Compound & Symmetry & System & Method & Remark & Result \\
\hline
amorphous InGaZnO$_4$ surface at a coverage of 6.9 OH per nm² & - & surface Ga atom (bonded to 3 O, and to N of the adsorbate; 1.3 Å below the adsorbate-free surface's top heavy atom) beside the adsorbed product of the step O-Sn(NMe2)3* + H2O → O-Sn(NMe2)2(OH)* + HNMe2 (earlier: Sn(NMe2)4 binds at O-H and loses NMe2 as HNMe2), coverage 0.86 per nm² & PBEsol ΔSCF on r²SCAN+rVV10 geometries & its lab check passed, but had no case like this; one small patch, and a learned potential made the glass; the surface is metastable, as it has a lower form; its calibration, in a metal, may not carry over; the product may have lower forms & Ga 2p3/2 binding energy (referenced to the vacuum level of the adsorbate-free surface, calibrated to one measured line) 1121.85 eV \\
amorphous ZnSnO3 & - & reaction Sn-O + HF → Sn-F + H-O of one molecule with one Sn-O bond, at one 2.05 Å bond picked for a low transition state, with the attacked Sn bonded to 6 O, and the leaving O to 3 Sn at angles of 109° and 144° to the bond & r²SCAN+rVV10 & barely checked against measurements; a learned potential made the glass; probably about 0.2 eV too low, to judge by coupled cluster on molecules; the search is unsure in glasses with a metal; the attacked bond doesn't fully break & E$_a$ (from the molecule's lowest state next to the bond) 0.25 eV \\
one N atom on free-standing monolayer 1H-MoS$_2$ lacking two S atoms, one from each face and as near each other as possible & - & - & rev-vdW-DF2 on r²SCAN+rVV10 geometries & r2SCAN+rVV10 missed the one such barrier measured; bonds of the sheet break open; partly strain, at r2SCAN+rVV10's lattice constant & transition-state energy for permeation relative to the free atom -6.54 eV; saddle-point energy for passage through the sheet, referenced to ½ N$_2$ -1.42 eV; transition-state energy for passing through, relative to an adatom on the pristine sheet -5.09 eV \\
vapor-phase conversion of RuCl₄ into Ru(C₂H₅)Cl₄I via CH₃CH₂I oxidative addition & - & - & ωB97X-D3(BJ) & a ground state's spin is unsure & Ru partial charge in the first reactant (Hirshfeld scheme) 0.51 e \\
InGaZnO$_4$ (R3m) containing 1.4×10²¹ cm⁻³ of Ce_Zn defects (11.1% of Zn sites) & - & crystal with Ga and Zn in separate layers, periodic array of neutral dopants, at the undoped r2SCAN lattice, no spin-orbit coupling & HSE06 on r²SCAN geometries & not checked against measurements & E$_F$ relative to the CB edge (undoped host, rigid bands, equal number of added electrons) 1.329 eV; density of states at the Fermi energy for a rigid-band model of the pristine host with equal electron density 2e+21 per eV per cm³ \\
cubic SrTiO3 & Pm-3m & Rh on Sr's site & DD-RSH-CAM & - & shortest Rh–O bond length, q = +3 1.88 Å; distance of the Rh atom from the lattice site, charge +3 1.00 Å; shortest Rh–O bond length, q = +2 1.88 Å; distance of the Rh atom from the lattice site, charge +2 1.06 Å; shortest Rh–O bond length, q = +1 1.89 Å; distance of the Rh atom from the lattice site, charge +1 1.05 Å \\
amorphous oxide of In and Zn in the atomic ratio 2:1 & - & O atom (bonded to 3 In and 1 Zn; 2.78 Å from the defect) at an O vacancy (charge +2; the missing O was bonded to 3 In and 1 Zn; nearest metals In at 2.3 Å, Zn at 2.4 Å, In at 2.7 Å, In at 2.8 Å and In at 3.0 Å) & DFT-r2SCAN & not checked against measurements; a learned potential made the glass; includes a lasting rearrangement of the glass; without the cell's charged background, about 0.2 eV higher per unit of positive charge; with the core hole its sign may differ & O 1s binding energy shift in the initial-state approximation, relative to the O mean in the pristine film 0.78 eV; O 1s binding energy shift in the initial-state approximation, relative to the same atom without the defect 0.39 eV \\
Zn on Ga's site with added H near the interface of Si3N4 on the polar faces of GaN & - & 3.5 Å into the GaN from interface 1, the Ga face, (0001), of GaN against Si3N4 & DFT-r2SCAN & one site in one model; its depth differs with its charge; not checked against measurements & reaction energy ΔE of passivation by atom exchange with H$_2$ molecules, for a Fermi level in the middle of the GaN band gap (ΔE < 0 if exothermic) -1.23 eV \\
loss of one H atom from adsorbed N$_2$H$_4$ to the Mo(321) surface, leaving NH$_2$NH* and H*, at a CH$_2$CHCH$_2$ precoverage of 2.7 per nm² & - & 1.11 nm² cell & rev-vdW-DF2 & not checked against measurements; the layer rearranges into a higher form than its reference, and a lower one may exist & reaction energy for separately adsorbed reactants and products -0.98 eV \\
amorphous InGaZnO_x (In/Ga/Zn molar ratio 2/3/1) & - & O atom (bonded to 1 In, 1 Ga and 1 Zn; 3.62 Å from the defect) at an O vacancy holding one H (charge -1; as H on metal; the missing O was bonded to 1 In, 2 Ga and 1 Zn; nearest metals Zn at 1.6 Å, Ga at 2.0 Å, Ga at 2.1 Å, In at 2.5 Å and Ga at 2.9 Å) & HSE06 on r²SCAN geometries & such values missed their lab check; a learned potential made the glass; it may ionize in a larger cell; metals trap two of the electrons, and in HSE06 such forms are almost never as stable as charge +1 & C_Q(¹⁷O) 4.21 MHz \\
Zn4SeS3 & P-43m & Mo on Zn's site, an ordered alloy & DFT-HSE06 & - & most positive stable charge 2 e; lowest stable defect charge state -1 e \\
HfI$_4$ adsorbate on the Hf/N-terminated HfN(100) facet & - & - & rev-vdW-DF2 & this method missed its lab check & chemisorption or physisorption energy (negative if bound) -4.80 eV; E$_f$ [reference phases: Hf(s), HI(g), H$_2$(g)] -9.77 eV \\
antipolar orthorhombic (Pbca) Hf0.5Zr0.5O2 with Ti on 12.5% of the cation sites & - & clamped to the polar phase's (111) plane at +2% biaxial strain, in its own lowest orientation, one quasi-random Hf14Zr14Ti4O64 cell & DFT-r2SCAN & not checked against measurements & pseudocubic short-axis length 5.035 Å; second-longest pseudocubic lattice parameter 5.091 Å; pseudocubic long-axis length 5.275 Å \\
gaseous Sc(CH3O)Cp2 & - & - & ωB97X-D3(BJ) & - & net dipole moment 0.74 D \\
hydroxylated monoclinic ZrO$_2$($\bar{1}$11) with 4.5×10¹⁴ bridging OH/cm², after adsorbing 3.0×10¹⁴ HCl/cm² & - & removal of one surface atom as H2O(g), 1.33 nm² cell & r²SCAN+rVV10 & not checked against measurements; a rebuilt layer, which a real surface needn't reach; an upper bound & E$_{removal}$ (easiest site found, any ligands from the surface) 1.31 eV \\
single magnesium adatom at the B-type step edge, with its triangular microfacet, on gold (111) & - & - & transition-state theory on PBEsol with r²SCAN+rVV10's prefactor & the same calculation in r2SCAN+rVV10 missed its lab check on barriers & hopping rate per path along the step edge, at its foot, at 25 °C 9.8e+08 s⁻¹; hopping rate per path along the step edge, at its foot, at 100 °C 4.8e+09 s⁻¹; hopping rate per path along the step edge, at its foot, at 250 °C 2.9e+10 s⁻¹; hopping rate per path along the step edge, at its foot, at 400 °C 7.9e+10 s⁻¹ \\